According to GGA-PBEsol, PtSi [Pnma] (on the lattice of NiSi) has a density of electronic states g(E) within roughly 0.2 eV on either side of the Fermi level of 0.195 states/eV per atom.